Calculated properties

r2SCAN+rVV10 run on clean GaAs(110), reaction Te (adatom) + As (top layer) → Te (top layer) + As (adatom) (incorporation of an adatom), 1.35 nm² cell finished: bond length averaged over the Te adatom's bonds to the host lattice = 2.71 angstrom, mean tellurium–host bond length with tellurium in the outermost layer = 2.76 angstrom